First-principles data

compound; system; functional; remark; result
oxygen vacancy in amorphous In–Hf–O (In:Hf = 5:1); averaged over 5 sites with 3 In neighbours around the O site, EF at the CBM, relative to ½O2; HSE06; "a learned potential made the glass; not checked against measurements"; formation energy (charge +2) 2.64 eV
CNH adsorbed on Si-terminated IrSi(011) (axes b < a < c) precovered with 15.3 Si per nm²; 1.57 nm² cell; optB88-vdW//rev-vdW-DF2; "the same calculation in rev-vdW-DF2 missed its lab check on clean surfaces; the surface itself rearranges; an adsorbed state may be short-lived; the layer is metastable"; "formation energy (against CH4(g), NH3(g) and H2(g)) 1.62 eV; change in adsorption energy from the clean surface (positive if weaker) -0.02 eV"
interstitial H near the interface of amorphous La2O3 on amorphous HfO2; 2.6 Å into the amorphous HfO2 from interface 1, bonded to 1 O at charge +1, bonded to 1 Hf + 2 La at charge -1, Fermi level at the VBM of amorphous La2O3, against H2 molecules; r2SCAN; "one site in one model; the H stays a proton, with its electrons on the stack's own atoms; a charge may be bound only by the small cell; not checked against measurements"; formation energy (charge 0) 1.76 eV
one Cl atom replacing one O atom in amorphous In-Ga-Zn oxide (In:Ga:Zn atomic ratio 4:1:1); former O site (4 × In, originally 2.12, 2.15, 2.17, 2.20 Å), EF at CB edge, vs. 1/2 Cl2 and 1/2 O2; r2SCAN; "a learned potential made the glass; not checked against measurements; one site in one model; includes a lasting rearrangement of the glass"; formation energy (charge +1) 1.20 eV
Co(CH3C(O)CC(CH3)O)(acac)2 adsorbed on Co/Si-terminated CoSi2(110); acac: acetylacetonate; r2SCAN+rVV10//rev-vdW-DF2; "the same calculation in rev-vdW-DF2 missed its lab check; some starts fell apart, so it may be short-lived"; formation energy (against Co(s), CH4(g), H2O(g) and H2(g)) 14.20 eV
Hf(CH3O)(MeCp)(CH3) adsorbed on Hf/N-terminated HfN(100); -; rev-vdW-DF2; this method missed its lab check; formation energy (against Hf(s), CH4(g), H2O(g) and H2(g)) 3.59 eV
an O vacancy near the interface of HfO2 on GaAs(110); 0.8 Å into the amorphous HfO2 from interface 1, the upper (110) face of GaAs against HfO2, at a site bonded to 1 Ga + 2 Hf, Fermi level at the VBM of GaAs, against O2 molecules; HISS; "one site in one model; not converged with the cell's size; not checked against measurements"; "formation energy (charge -1) 6.81 eV; formation energy (charge -2) 8.05 eV"
a Si vacancy near the interface of SiO2 on Si0.75Ge0.25(110) strained to Si; 0.8 Å into the Si0.75Ge0.25 from interface 2, at a site bonded to 1 O + 3 Si, Fermi level at the VBM of Si0.75Ge0.25, against Si; HSE06; "one site in one model; includes a wider rearrangement of the stack; not checked against measurements"; formation energy (charge -1) 3.20 eV